Simulation summary

formula & symmetry & system & theory & result \\
\hline
ThRh₂Si₂ & No. 139 & - & PET-MAD-S 1.6 (machine-learned potential) & average volume per atom 16.9 Å³ per atom \\
B3Al2As5 & C2 & (100) surface, 8.2 Å film & DFT-r2SCAN & ionization energy 4.78 eV \\
BaSrZrTiO₆ & No. 47 & - & DFT-PBE & average distance between Sr and its 12 nearest neighbours 2.882 Å \\
(112̄0) InGaAsSb surface & No. 156 & t_film = 8.6 Å & PET-OMAD-S+D3(BJ) (machine-learned potential) & surface energy per unit area 0.72 J/m2 \\